First-principles data

corundum (alumina), complex of a carbon-for-aluminum substitution and a chlorine-for-oxygen substitution, most stable geometry for each charge state | HSE (remark: the supercell may bias an open shell's anisotropy; not checked against measurements) | gradient of formation energy against tensile biaxial strain, (001) plane, charge +1, p-type limit (E_F at VBM) -217 meV/% | lowest slope of formation energy vs. tensile strain among defect orientations, uniaxial stress along [100], charge +1, Fermi level at the valence band maximum -122 meV/% | strain coefficient of the formation energy (tension positive) for uniaxial loading along [100] with free lateral relaxation, most positive over orientations, charge +1, Fermi level at E_V -30 meV/%